Calculated properties

DFT (r2SCAN) predicts that Na₅Mn₆Sb₄As₂ (Cmm2) has an E_f of -0.49 eV atom⁻¹. DFT (PBE) predicts that arsenic (As) (Pm3̄m) has an E_f of 0.12 eV atom⁻¹. As measured, As (γ, yellow, cubic) has a formation enthalpy of 3.5 kcal/mol (298 K). DFT (r2SCAN) gives LaRh₃In₃ intermetallic (I4/mmm) an E_f of -0.62 eV atom⁻¹. r2SCAN+rVV10 gives Cs₂AsBrCl₄ (I4mm) an E_f of -1.59 eV atom⁻¹. r2SCAN+rVV10 predicts that C₂N₂Cl₄ (P2₁/c) has an E_f of 0.13 eV atom⁻¹. DFT (PBE) predicts that lithium rhenate(VII) (LiReO₄) (Cm) has an E_f of -1.91 eV atom⁻¹. Experiment gives LiReO4 (phase not stated) a formation enthalpy of -1060.4 kJ/mol (298.15 K). DFT (r2SCAN) predicts that cesium manganese arsenide (CsMn₄As₃) (P4/mmm) has an E_f of -0.59 eV atom⁻¹. DFT (r2SCAN) gives Cs₂MgSn intermetallic (P3₁21) an E_f of -0.17 eV atom⁻¹.